Calculations on a Ni dopant on a Si site in 3C-SiC (space group No. 216) (3C polytype, charge 0, spin 1, about Cs symmetry, nucleus: C with 3 Si at 1.86 to 1.89 Å and 1 Ni at 1.95 Å, 1.95 Å from the atom with the most spin) with DFT-HSE06 yield an isotropic ¹³C hyperfine coupling a of 20.2 MHz, an axial ¹³C hyperfine coupling b (A∥ = a + 2b) of 7.75 MHz, a net spin on the atom (in its Voronoi cell) of 0.158 electrons, a net s spin on the atom (in its PAW sphere) of 0.008 electrons and a net p spin on the atom (in its PAW sphere) of 0.077 electrons.

Calculations on a Cr dopant on an Al site in sapphire (Al2O3) (charge +2, spin 1/2, about C1 symmetry, nucleus: O with 3 Al at 1.88 to 2.02 Å and 1 Cr at 1.94 Å, 1.94 Å from the atom with the most spin) with PBEsol on HSE06 geometries yield an isotropic ¹⁷O hyperfine coupling a of 1.09 MHz, an axial ¹⁷O hyperfine coupling b (A∥ = a + 2b) of 2.01 MHz, a quadrupole coupling eQVzz/h of ¹⁷O of -2.98 MHz and a net spin on the atom (in its Voronoi cell) of 0.001 electrons.

With DFT-r2SCAN, we obtain for vacancy-mediated Rh diffusion in orthorhombic IrSi (space group No. 62) (from Rh_Si plus V_Si, ground-state pair has Rh moved to the Ir sublattice, lattice parameters b < a < c) a Bader charge of Rh (in the lowest state) of -0.60 e, a magnetic moment of Rh (in the lowest state) of 0 μB, a relaxation volume (in the lowest state) of -4.8 Å³, a shortest Rh-Si distance (in the lowest state) of 2.33 Å and a shortest Rh-Ir distance (in the lowest state) of 2.50 Å.

With r2SCAN+rVV10, we obtain for the clean NiAl(110) surface after uptake of 13.0 S atoms/nm² (0.92 nm² surface cell) (remark: a rebuilt layer, which a real surface needn't reach; r2SCAN+rVV10's magnetism here may be an artefact) a mean Bader charge (added S bonded to 3 Al) of -1.56 e and a mean S-Al bond length (added S bonded to 3 Al) of 2.307 Å.

Calculations on HfO2 (Pbcn, SG 60) with titanium at 12.5% of cation sites (-2% biaxial strain relative to the polar phase's (001) plane, lowest-energy orientation for this phase, one Hf28Ti4O64 SQS cell) with DFT (LDA) (remark: not checked against measurements) yield a shortest edge of the pseudocubic cell of 4.838 Å, a middle edge of the pseudocubic cell of 5.053 Å and a longest edge of the pseudocubic cell of 5.624 Å.

With DFT-HSE06, we obtain for Mg on Al's site next to Sr on La's site in rhombohedral LaAlO3 (space group R-3c) (in its lowest form at each charge) (remark: rough, as the host's stress is far from linear; the pair may not be bound; not checked against measurements) a relaxation volume (charge -2, Fermi level at the valence band top) of 8.3 Å³, a relaxation volume (charge -2, Fermi level at the conduction band bottom) of 11.2 Å³, a slope of the formation energy with tensile biaxial strain in the (001) plane (charge -2, Fermi level at the valence band top) of -147 meV/%, a slope of the formation energy with tensile strain under uniaxial stress along [100] (charge -2, Fermi level at the valence band top, minimum over orientations) of -46 meV/% and a slope of the formation energy with tensile strain under uniaxial stress along [100] (charge -2, Fermi level at the valence band top, maximum over orientations) of -25 meV/%.

Calculations on hexagonal Hf (space group No. 194) (under (0001)[2-1-10] shear, all other stress components relaxed) with DFT-PBEsol yield a true shear stress (at 19.2% shear strain) of 5.44 GPa and a true shear stress (at 21% shear strain) of 5.13 GPa.

Calculations on the Cl-Si pair (Cl(O)–Si(Zr)) in baddeleyite (ZrO2) (charge +1, on the O site with 3 Zr at 2.05 to 2.16 Å, atom: Si with 5 O at 1.71 to 1.86 Å and 1 Cl at 2.32 Å, part of the defect) with HSE06 ΔSCF on r2SCAN geometries (remark: such values missed their lab check; the frozen core may make Si's shifts 10 to 20% too large) yield a core-level Si 2p binding-energy shift (relative to Si on Zr's site at charge 0) of 0.34 eV.

With transition-state theory on RPBE//r2SCAN+rVV10, we obtain for the reaction O-Hf(C5H5)(NMe2)2* + H2O → O-Hf(C5H5)(NMe2)(OH)* + HNMe2 (co-reactant's ligand exchange; following O-H* + HfCp(NMe2)3 → O-Hf(C5H5)(NMe2)2* + HNMe2; the grafted Hf is bonded to one O and one OH of the surface) on amorphous HfO2 with 6.7 OH per nm² (1.19 nm² cell) (remark: r2SCAN+rVV10 missed its lab check on barriers; a higher saddle may lie on the way; one patch of a glass that a learned potential made; the barrier may be largely the molecule's release from another site) a log10 of the rate constant of crossing the barrier in s⁻¹ (from the adsorbed state, 300 °C) of 9.1.

Calculations on the entrance-channel complex of the gas-phase NbCl5 + CH3CH2OH → Nb(CH3CH2O)Cl4 + HCl protolysis (multiplicity = 1) with ωB97X-D3(BJ) yield an entropy at 298 K and 1 bar relative to the separated reactants of -148.5 J/(mol K) and a total Hirshfeld charge on the first reactant's atoms of -0.20 e.

Calculations on WF6 on clean Re(0001) (non-dissociative adsorption, θ = 0.95 nm⁻²) with r2SCAN+rVV10 (remark: partly dissociated, with a bond stretched by over 18%; at best metastable, as a reacted form is lower in r2SCAN+rVV10) yield a shortest bond from adsorbate W to surface Re of 2.56 Å, a shortest bond from adsorbate F to surface Re of 2.09 Å and a largest change in W-F bond length on adsorption of 0.373 Å.

Calculations on magnesium-doped HfO2, antipolar orthorhombic phase (Pbca), 6.25% of cation sites doped, 3.12% of oxygen sites vacant as compensation (-2% biaxial strain relative to the polar phase's (001) plane, lowest-energy orientation for this phase, one Hf30Mg2O62 SQS cell) with r2SCAN+rVV10 yield a mean Bader charge of Mg of 1.77 e, a mean Bader charge of Hf of 2.72 e and a mean Bader charge of O of -1.37 e.

With DFT-r2SCAN, we obtain for an O atom (bonded to 1 In and 3 Zn; 3.00 Å from the defect) at interstitial H (charge -1; as H on metal; nearest metals Zn at 1.6 Å, Zn at 1.7 Å, Zn at 2.8 Å, Zn at 3.1 Å and Zn at 3.2 Å) in amorphous indium zinc oxide with an atomic In:Zn ratio of 1:3 (remark: such values missed their lab check; a learned potential made the glass; usually not the lowest form at this charge; includes a lasting rearrangement of the glass) a quadrupole coupling C_Q of ¹⁷O of 1.21 MHz and a field-gradient asymmetry η of 0.51.

With DFT-HSE06, we obtain for a Fe dopant on a Hf site in ordered Hf0.5Zr0.5O2 (space group No. 7) (net spin moment: 4 μB for charge +2, 5 μB for charge +1, metastable defect configuration for charge +2) (remark: the same atoms are lower as another defect; may be a broken-symmetry spin state; the spin is unsure; the host itself traps this carrier about as well) a transition level above valence band (+2/+1) of 0.37 eV and a transition level below conduction band (+2/+1) of 5.25 eV.

With LAK with a full core hole on r2SCAN geometries, we obtain for an O atom (of a hydroxyl; neighbours Ga at 2.10 Å (which has 6 O), In at 2.29 Å (6 O), Zn at 2.32 Å (5 O); H at 0.989 Å; 0.99 Å from the defect) at interstitial H (charge +1; as a hydroxyl; nearest metals Ga at 2.5 Å, Zn at 2.6 Å, Zn at 2.8 Å, In at 2.9 Å and In at 2.9 Å) in amorphous In-Ga-Zn-O (In:Ga:Zn = 2:3:1) (broadening width 1 eV, energies corrected to reproduce the experimental peak in ZnO) (remark: such values missed their lab check; a learned potential made the glass) an onset of the O K-edge absorption (where the cross-section reaches 0.25 Mb) of 533.47 eV, a centroid of the O K-edge absorption (over 528 to 548 eV) of 539.19 eV, a peak energy of the O K-edge absorption (1st of 2 peaks) of 536.2 eV and a peak energy of the O K-edge absorption (2nd of 2 peaks) of 539.8 eV.

Calculations on the band of the C-O stretch of CO bonded to Ru (mixed with the C-O stretch of CO bonded to W; one mode per cell) at the reacting site before the step W(CO)5* → W(CO)4* + CO* (earlier: W(CO)6 dissociates at its bond to CO) on bare ruthenium (0001) substrate (cell area 1.0 nm²) with DFT-PBEsol (remark: such values missed their lab check in r2SCAN+rVV10) yield a harmonic wavenumber of 1986 cm-1.

With r2SCAN+rVV10, we obtain for (0001)-oriented wurtzite Al0.67Sc0.33N between shorted (110)-oriented molybdenum electrodes (8 cation planes thick, ordered alloy with zigzag chains of the rarer cation, bcc Mo strained to fit the film, abrupt single-domain model, with Al in place of the metal of the electrode's first plane at its top interface, polarized toward the top interface) (remark: not checked against measurements; an electrode reconstructed) an out-of-plane polarization in the film's middle as a share of the bulk's of 102 %.

With r2SCAN on r2SCAN+rVV10 geometries, we obtain for a C atom (in a molecule with no bond to the surface; bonded to 3 H and N; one of 4 alike) of intact adsorbed tetramethylethylenediamine on α-cristobalite SiO2(101) slab with single (Q3) silanols at a coverage of 4.9 nm⁻² (areal coverage of 0.61 per square nanometer) a Bader charge of C (ground state) of 0.31 e, a Bader charge of C (with the core hole, counting its charge) of -0.76 e, an adsorbate's gain of Bader electrons with the core hole (which overstates the charge transfer) of 0.06 and a range of the initial-state C 1s shifts over the like atoms (highest less lowest) of 0.24 eV.

Calculations on F-substituted rutile GeO2(110) (initially bare, 2.8 O/nm² replaced, 2 F per O) (1.07 nm² surface cell) with HSE06//r2SCAN+rVV10 (remark: sensitive to the slab's thickness) yield a shift of the vacuum level from the unmodified surface (against the potential deep in the slab) of 0.75 eV.

With transition-state theory on RPBE//r2SCAN+rVV10, we obtain for the etch step CF4(g) → CF3 (near the surface, with no covalent bond to it) + F (on 1 Ga) (CF4 breaking its C-F bond) on bare GaP(110) surface (1.25 nm² surface cell) (remark: not checked against measurements; a spin crossing wasn't calculated) a log10 of the rate of crossing the barrier in s⁻¹ (from the gas at 1 Torr, per free site, 25 °C) of -32.4, a log10 of the rate of crossing the barrier in s⁻¹ (from the gas at 1 Torr, per free site, 250 °C) of -16.7 and a log10 of the rate of crossing the barrier in s⁻¹ (from the gas at 1 Torr, per free site, 600 °C) of -8.1.

Calculations on cleavage fracture on a (111) plane decorated with Pt_Rh substitutional defects in cubic Rh (space group No. 225) (Γ_Pt = 4.0 nm⁻² (1 per 4 primitive 2D cells), cell charge q = 0, cleaved between atomic planes spaced by 2.19 Å) with DFT-r2SCAN (remark: not checked against measurements; r2SCAN probably overstates the clean faces' magnetism) yield a relaxed work of separation (both faces together) of 4.30 J/m².

Calculations on an extra Ca atom in amorphous Zn2SiO4 (Fermi level at mid-gap) with DD-PBE0 on r2SCAN geometries (remark: not checked against measurements; a learned potential made the glass) yield a most stable charge state of 2 e.

Calculations on an O atom (bonded to 2 In and 2 Ga; 3.04 Å from the defect) at an O vacancy holding one H (charge -1; as H on metal; the missing O was bonded to 1 In, 1 Ga and 1 Zn; nearest metals In at 1.6 Å, Zn at 1.9 Å, Ga at 2.1 Å, Ga at 3.1 Å and Ga at 3.3 Å) in amorphous In-Ga-Zn-O (In:Ga:Zn = 1:2:1) with LAK on r2SCAN geometries (remark: such values missed their lab check; a learned potential made the glass; it may ionize in a larger cell; metals trap two of the electrons, and in HSE06 such forms are almost never as stable as charge +1; includes a lasting rearrangement of the glass) yield a quadrupole coupling C_Q of ¹⁷O of 2.58 MHz.

Calculations on an O vacancy near the interface of orthorhombic Hf0.5Zr0.5O2(100) on amorphous Al2O3 (5.1 Å into the amorphous Al2O3 from interface 2, at a site bonded to 3 Al) with DFT-HSE06 (remark: one site in one model) yield a net spin moment (charge state 0) of 0.00 μB and a shortest distance across the vacancy, Al-Al (charge state 0) of 2.79 Å.